Computed values

Calculations on an O atom (bonded to 1 In, 1 Ga and 1 Zn; 3.13 Å from the defect) at an O vacancy (charge +2; the missing O was bonded to 2 In and 2 Ga; nearest metals Ga at 2.2 Å, In at 2.3 Å, Ga at 2.3 Å, In at 2.7 Å and Zn at 3.0 Å) in amorphous InGaZnO4 (a-InGaZnO4) with LAK on r2SCAN geometries (remark: such values missed their lab check; a learned potential made the glass; includes a lasting rearrangement of the glass) yield a C_Q (e²qQ/h) of ¹⁷O of 3.73 MHz. Calculations on a silicon dangling bond with back bonds to two oxygen atoms and one silicon atom near the interface of SiO2 with Si0.75Ge0.25(110) strained to match the silicon lattice (1.4 Å into the amorphous SiO2 from interface 1, total charge 0, reaction: Si• + HCl → Si-Cl + H) with HISS (remark: one path at one site in one model; not checked against measurements) yield an IS energy referenced to the separated reactants, neutral dangling bond and gas-phase HCl of 0.59 eV, a saddle-point energy relative to the neutral dangling bond and HCl at infinite separation of 1.36 eV, a final-state energy relative to the isolated neutral dangling bond and gas-phase HCl of 0.46 eV and an energy of the separated products relative to the separated reactants of 0.36 eV. With rev-vdW-DF2 on r2SCAN+rVV10 geometries, we obtain for the reaction Mg-O + HF → Mg-F + H-O of one molecule with one Mg-O bond in non-crystalline MgSiO3 (at one 3.05 Å bond picked as typical, with the attacked Mg bonded to 5 O, and the leaving O to 2 Si at angles of 77° and 149° to the bond) (remark: barely checked against measurements; a learned potential made the glass; other bonds change too; probably about 0.2 eV too low, to judge by coupled cluster on molecules; the search is unsure in glasses with a metal; the attacked bond doesn't fully break) an activation energy relative to the molecule's lowest-energy state next to the bond of 0.91 eV. Calculations on the fifth transition state in the aqueous cleavage of the Si-N bond of Si(NH2)3-N(SiH3)2 (a cluster model of silicon nitride) by HF with H3O⁺ (3 further explicit waters, etchant at 1 mol/L, its parts already together, associative path; at this point: 2 H transfers) with B3LYP-D4/C-PCM yield a length of the Si–N bond to the leaving group of 1.981 Å and a magnitude of the imaginary wavenumber of 899 cm⁻¹.